Calculated properties

Compound, Symmetry, Case, Theory, Mean radial displacement of the defect's first coordination shell (positive outward) [angstrom], Largest displacement of a host atom [angstrom]
Ga2Pd5Mg, "I4/mmm, No. 139", "neutral antisite Mg on the Ga sublattice, 32-atom simulation cell", r2SCAN, 0.032, 0.071